First-principles data

A Ga atom (with a share of the trapped electrons; neighbours O at 1.83, 1.97 and 2.00 Å; nearest metal Ga at 2.46 Å; 2.41 Å from the defect) at interstitial H (charge -1; as a hydroxyl; nearest metals Zn at 2.4 Å, Ga at 2.4 Å, Ga at 2.4 Å, Zn at 2.5 Å and Ga at 2.6 Å) in a-Ga-Zn-O (cation ratio Ga:Zn = 2:1) was studied in r2SCAN (remark: not checked against measurements; a learned potential made the glass; metals trap two of the electrons; includes a lasting rearrangement of the glass; without the cell's charged background, about 0.2 eV higher per unit of positive charge; with the core hole its sign may differ), where its initial-state Ga 1s core-level binding energy shift relative to the Ga average in the defect-free film equals 0.03 eV and its initial-state chemical shift of the Ga 1s XPS binding energy from the same atom's defect-free value equals 0.54 eV.